SnGeSi2O8 (P1) by SevenNet-0 (machine-learned potential) => compression modulus 22 GPa
Ge3SSeTe (Cm) by PET-OMat-S (machine-learned potential) => compression modulus 32 GPa
Ge<sub>7</sub>C (Pmm2, orthorhombic) by GGA-PBEsol => compression modulus 81 GPa
SrTa<sub>2</sub>O<sub>6</sub> (C2/m, monoclinic) by GGA-PBEsol => compression modulus 100 GPa
Ca<sub>2</sub>PtAl<sub>3</sub> (R-3m, rhombohedral) by HSE12s => compression modulus 79 GPa
Ga<sub>2</sub>Sc<sub>3</sub>InN<sub>6</sub> (P1, triclinic) by PET-OMat-S (machine-learned potential) => compression modulus 137 GPa
Ga5N3Se2S (Pmm2) by PET-OMAD-S (machine-learned potential) => compression modulus 100 GPa
Ag<sub>2</sub>In<sub>2</sub>STe<sub>2</sub>Se (C2, monoclinic) by r2SCAN meta-GGA => compression modulus 43 GPa
Zr4Co3NiBi4 (P-43m) by GGA-PBEsol => compression modulus 130 GPa
Ge3Te4 (R-3m) by rVV10 => compression modulus 33 GPa
FePt2Ni (I-4m2) by GGA-PBEsol => compression modulus 242 GPa
PtBiS (P2<sub>1</sub>3, cubic) by GGA-PBEsol => compression modulus 113 GPa
Mg<sub>2</sub>GeO<sub>4</sub> (Fd-3m, cubic) by MACE-MPA-0 (machine-learned potential) => compression modulus 155 GPa; vs measured: bulk modulus = 179 GPa (spinel, single crystal, 298 K, adiabatic)
CoPd<sub>4</sub>Ni<sub>4</sub> (I4/mmm, tetragonal) by EAM (force field) => compression modulus 160 GPa
Sc<sub>3</sub>PdAg<sub>2</sub> (P4/mmm, tetragonal) by PET-OMat-S (machine-learned potential) => compression modulus 86 GPa
In<sub>4</sub>GaTe<sub>4</sub>Se (Imm2, orthorhombic) by PET-OMAD-S (machine-learned potential) => compression modulus 46 GPa
YLu3S4Te2 (C2) by GGA-PBEsol (remark: doubtful: it relaxed to a cell whose proportions differ from the given one's by over 8%) => compression modulus 50 GPa
TiFe<sub>2</sub>Al<sub>5</sub> (I4/mmm, tetragonal) by EAM (force field) => compression modulus 85 GPa
SiGeSb<sub>2</sub>Se<sub>6</sub> (R3, rhombohedral) by rev-vdW-DF2 => compression modulus 28 GPa
CrRh<sub>8</sub> (I4/mmm, tetragonal) by GGA-PBEsol => compression modulus 295 GPa
Cu2ZnSiS2Se2 (C2) by GGA-PBEsol => compression modulus 82 GPa
SnTiS<sub>2</sub>Te<sub>2</sub> (Imm2, orthorhombic) by PET-MAD-S 1.6 (machine-learned potential) => compression modulus 32 GPa
AuAl8 (I4/mmm) by SevenNet-l3i5 (machine-learned potential) => compression modulus 78 GPa
Ta<sub>2</sub>Mn<sub>3</sub>Ni (P6<sub>3</sub>/mmc, hexagonal) by GGA-PBEsol => compression modulus 274 GPa